Computed values

At the GW (G₀W₀@PBE) level, 2H-SnS2 in P-3m1 (-1.6% biaxial strain in the (0001) plane) shows a calculated band gap E_g of 2.20 eV. In experiments on unstrained SnS2 (hexagonal, P-3m1), the band gap is 2.3 eV.